Computed values

crystal & system & method & remark & result \\
\hline
2H-WS2:As (P63/mmc, 6.25% S-site substitution, [As] = 2.3×10²¹ cm⁻³) & neutral dopants periodically arranged in the layered bulk, cell fixed to the undoped r2SCAN+rVV10 one, spin-orbit interaction omitted & HSE06 on r2SCAN+rVV10 geometries & not checked against measurements & valence band maximum minus Fermi energy for the pristine crystal with an equal number of holes in the rigid-band picture 0.745 eV; Fermi-level DOS of the undoped crystal in the rigid-band approximation (RBA) at the same hole density p 9.6e+21 per eV per cm³ \\
the gas-phase reaction SiH3(nPr) → SiH3 + nPr & - & r2SCAN-D4//PBE0-D3(BJ) & - & bond dissociation enthalpy (BDE) at 298 K 323.0 kJ mol⁻¹ \\
CH3C(O)OOH + Si(OH)3(SiH3) → CH3COOH + Si(OH)3(OSiH3) (in water) & purely implicit solvation in pure water, undissociated molecules at 1 M & DLPNO-CCSD(T)/CBS//B3LYP-D4 plus ωB97M-V/SMD solvation & checked against only a few measurements & free energy of reaction ΔG_r (T = 25 °C) -558.4 kJ mol⁻¹ \\
Σ51 [1-10] symmetrical tilt boundary on the (117) plane in f.c.c. copper & - & r²SCAN & not checked against measurements; the cut leaves faces that lie above the crystal's plain ones & W_sep 3.04 J/m^2 \\
one hydrogen atom on defect-free free-standing hexagonal bilayer SiO2 & - & rev-vdW-DF2 on r2SCAN+rVV10 geometries & barely checked against measurements & adsorption energy at the most favorable site (isolated-atom reference, positive if exothermic) 0.16 eV; energy relative to ½ H2 (at its deepest site) 2.26 eV \\
the gas-phase dissociative ionization e⁻ + Ir(hfac)(cod) → Ir(hfac)⁺ + cod + 2 e⁻ & cod: 1,5-cyclooctadiene, hfac: hexafluoroacetylacetonato & PBE0-D3(BJ)//ωB97X-D3(BJ) & not checked against measurements & thermochemical onset at 0 K 13.12 eV \\
free pair of neutral chromium and tantalum atoms & energies in the center-of-mass system, collision at zero impact parameter, lowest state found & scalar-relativistic CCSD(T) & not checked against measurements; lacks spin-orbit coupling, which matters here & closest-approach distance at 30 eV 1.242 Å; closest-approach distance at 100 eV 1.031 Å \\
tetragonal (P42/nmc) ZrO2 with Ge on 3.12% of the cation sites & stress-free, one quasi-random Zr31GeO64 cell & r2SCAN+rVV10 & - & effective CN of Ge 4.0; mean bond length around Ge 1.794 Å; effective CN of Zr 6.7; mean bond length around Zr 2.152 Å; effective CN of O 3.2; mean bond length around O 2.131 Å \\
the reaction CH3NH* → CH3N* + H* on Mo(111) & - & harmonic transition-state theory on r2SCAN+rVV10//rev-vdW-DF2 & the same calculation in rev-vdW-DF2 missed its lab check on barriers & log10(k_1/s⁻¹), forward step, T = 200 °C 4.1; log10(k_1/s⁻¹), forward step, T = 300 °C 5.7; log10(k_1/s⁻¹), forward step, T = 400 °C 6.9; log10 of the reverse rate constant in s⁻¹ at 300 °C, per site at unit coverages 1.3 \\
oxygen interstitial near the interface between orthorhombic HfO2(100) and amorphous SiO2 & 6.2 Å into the amorphous SiO2 from interface 2, bonded to 2 Si at charge 0, bonded to 2 Si at charge -2, Fermi level at the VBM of orthorhombic HfO2, against O2 molecules & r²SCAN & one site in one model; not checked against measurements & ΔE_f, charge state 0 1.80 eV \\
Ir(211) with adsorbed CCH2CH2C & - & rev-vdW-DF2 & this method missed its lab check & energy of formation from CH4(g) and H2(g) 2.52 eV \\
the gas-phase dissociation SiHBrI2⁻ → SiHI2⁻ + Br & - & ωB97M-V//ωB97X-D3(BJ) & not checked against measurements & 0 K dissociation energy 2.21 eV \\
CNH* dissociation into NH* and C* on the Si-terminated CoSi2(111) surface & - & harmonic transition-state theory on rev-vdW-DF2 & this method missed its lab check on barriers; the surface itself rearranges & log10(k_1/s⁻¹), forward step, T = 200 °C -5.7; log10(k_1/s⁻¹), forward step, T = 300 °C -2.8; log10(k_1/s⁻¹), forward step, T = 400 °C -0.8; log10 of the reverse rate constant in s⁻¹ at 300 °C, per site at unit coverages 8.0 \\
dissociative electron attachment to gas-phase CFBr yielding F⁻ and CBr & - & r2SCAN-D4//ωB97X-D3(BJ) & not checked against measurements & thermochemical onset at 0 K 1.71 eV \\
amorphous Al2O3 with 7.2 OH per 100 Å² of surface & reaction O-H* + MoCl5 → O-MoCl4* + HCl at a full inhibitor layer of butyltrihydroxysilane (bound by Si(nBu)(OH)3 + OH* → SiC4H11O3* + H2O; 3.6 per nm²), less one molecule per cell,, surface cell area 1.11 nm² & optB88-vdW//r2SCAN+rVV10 & not checked against measurements; a product has no bond to the surface, and might desorb; one patch of a glass that a learned potential made; the reference layer relaxed to a lower form; the slab has a lower form & energy change of reaction from isolated reactants to adsorbed products -1.68 eV \\
amorphous InGaZnO4 (cooled at 270 K/ps) & Zn atom (bonded to 4 O; 2.60 Å from the defect) at interstitial H (charge -1; as a hydroxyl; nearest metals Zn at 2.6 Å, In at 2.7 Å, In at 2.7 Å, In at 2.7 Å and In at 2.9 Å) & r²SCAN & not checked against measurements; a learned potential made the glass; it may ionize in a larger cell; metals trap two of the electrons, and in HSE06 such forms are almost never as stable as charge +1; without the cell's charged background, about 0.2 eV higher per unit of positive charge; with the core hole its sign may differ & initial-state contribution to the Zn 1s binding energy shift from the average over Zn atoms in the defect-free film -0.10 eV; ΔE_B(Zn 1s, initial state) with respect to the same site in the defect-free cell -0.16 eV \\
Co_6 on Si(111):CH3, one CH3 per outermost Si atom & most stable cluster geometry obtained, surface reaction not included & r2SCAN+rVV10 & this method missed its lab check; an atom lies within the surface; includes the cost of raising sunken adatoms to the surface; a larger cell may hold a lower, longer shape; rests on an intact structure that is metastable against reacting with the surface & average adatom–adatom binding energy per atom of the cluster, isolated-adatom reference (positive = attractive) -0.59 eV \\
one Bi atom on free-standing graphene with a trivacancy & where it lands & r2SCAN+rVV10 & the spin state depends on the k-mesh & Hirshfeld spin moment of Bi 0.01 Bohr magnetons; total spin moment of the cell 1 Bohr magnetons \\
gaseous TiH3Cl & name: chlorotrihydridotitanium & r2SCAN-D4//ωB97X-D3(BJ) & not checked against measurements & first vertical ionization energy 11.12 eV; adiabatic ionization potential with rearrangement of the cation 7.85 eV; vertical electron affinity 1.38 eV; adiabatic electron affinity 1.79 eV; vertical detachment energy (VDE) of the anion 2.03 eV \\
H3PO4-promoted Si–N hydrolysis of the silicon nitride model cluster SiF3-N(SiH3)2 in water & 3 extra explicit H2O, [etchant] = 1 M, associative pathway & ωB97M-V/SMD//B3LYP-D4 & this method missed its lab check & E_elec(RC) rel. to isolated reactants -37.1 kJ mol⁻¹; electronic energy of transition state 1 (silicon–oxygen bond formation) referenced to the infinitely separated reactants -24.5 kJ mol⁻¹; electronic energy of adduct IM1 with respect to the separated reactants -48.6 kJ mol⁻¹; ΔE_elec of transition state TS2 (2-fold H transfer) vs. separated reactants -37.6 kJ mol⁻¹; electronic energy ΔE of intermediate 2 (adduct) referenced to the free reactants -45.7 kJ mol⁻¹; electronic energy of the hydrogen-transfer transition state (TS3) referenced to the infinitely separated reactants -29.2 kJ mol⁻¹ \\
monoclinic HfO2 & Se replacing O, 3-fold Hf-coordinated O site, mean distance 2.08 Å, total magnetic moment 0 μB for q = 0 and 1 μB for q = -1 & r²SCAN & one charge would lose its carrier to a band; such energies were too low in their lab check & Franck-Condon photoionization energy for electron release from charge -1 0.64 eV \\
formation of HCl* and OH* from H2O* and Cl* on the Si-terminated (011) facet of IrSi (unit cell with b < a < c) & - & RPBE//rev-vdW-DF2 & not checked against measurements & ΔE_rxn (species adsorbed separately) 0.45 eV \\
WOCl4 on H-precovered Ru(0001) at one monolayer, H in fcc hollows & molecularly adsorbed at 0.99 per nm² & r2SCAN+rVV10 & - & E_def(surface) 0.00 eV; adsorbate strain energy (distortion/interaction analysis) 0.01 eV; interaction energy between the distorted adsorbate and distorted surface -0.73 eV; change in nonlocal dispersion energy on adsorption -0.52 eV; zero-point energy change upon adsorption (ΔZPE) 0.01 eV; highest adsorbate harmonic frequency 1062 cm⁻¹ \\
bare TiN(100) compared with a-Si3N4 terminated by 4.3 NH2 and 4.3 NH groups per nm² & initial uptake of tricarbonyl(trimethylenemethane)ruthenium after the inhibitor hexanethiol (100 Pa; a full layer wherever it stays), under 10 Pa of precursor & transition-state theory on r2SCAN+rVV10 (no better than guessing on published processes) & this method missed its lab check on sticking probabilities; first steps on ideal surfaces, not a film's selectivity; one patch of a glass that a learned potential made; the limits are for a further step that takes 1 s or no time; the slab has a lower form; this approach missed its lab check on selectivity; uptake on Si3N4 is rough; uptake on TiN(100) may be too low & lower-bound log₁₀ uptake-rate ratio, TiN(100)/Si3N4, at 150 °C -74.0; lower-bound log₁₀ uptake-rate ratio, TiN(100)/Si3N4, at 250 °C -60.2; lower-bound log₁₀ uptake-rate ratio, TiN(100)/Si3N4, at 350 °C -50.8; upper limit of the common logarithm of the ratio of the uptake rate on the (100) surface of TiN to that on Si3N4 at 150 °C -69.9; upper limit of the common logarithm of the ratio of the uptake rate on the (100) surface of TiN to that on Si3N4 at 250 °C -55.2; upper limit of the common logarithm of the ratio of the uptake rate on the (100) surface of TiN to that on Si3N4 at 350 °C -46.7 \\